DFT results

CsIr3Ge5 (P6/mmm), (0001) surface
functional: r2SCAN+rVV10
WF: 2.4 eV

SrPtGe (Pnma), (101) surface
functional: GGA-PBE
WF: 2.4 eV

Sc2BC2 (I4/mmm), (110) surface
functional: r²SCAN
WF: 3.2 eV

Lu1 Pb1 Pd1(110) (F-43m)
functional: r2SCAN+rVV10
WF: 4.1 eV

Ca1 Ge2 Rh2(103) (I4/mmm)
functional: r²SCAN
WF: 4.1 eV

Sc1 Si4 Te2 Zr2(001) (I4/mmm)
functional: r²SCAN
WF: 4.8 eV

Al1 Sc2 Zr1(100) (I4/mmm)
functional: GGA-PBE
WF: 3.4 eV

As1 Te2 Zr2(0001) (R-3m)
functional: r²SCAN
WF: 5.0 eV

ThCr2Si2-type BaPd2As2(112)
functional: r2SCAN+rVV10
WF: 3.6 eV

Au2 Ge5 Se2 Te6(0001) (P-3m1)
functional: r²SCAN
WF: 5.6 eV

Ba2 Ge1 Si1(001) (Pmmn)
functional: GGA-PBE
WF: 1.7 eV

NiPtSi (Pnma), (210) surface, no spin
functional: r²SCAN
WF: 5.1 eV

B1 thorium(IV) carbide(100)
functional: GGA-PBE
WF: 2.9 eV

Bi1 O2 Y2(103) (I4/mmm)
functional: r2SCAN+rVV10
WF: 3.6 eV

Mg3 O5 Ti2(10-12) (P-3m1)
functional: r²SCAN
WF: 2.5 eV

Sc3Re (Fm-3m), (311) surface
functional: GGA-PBE
WF: 3.0 eV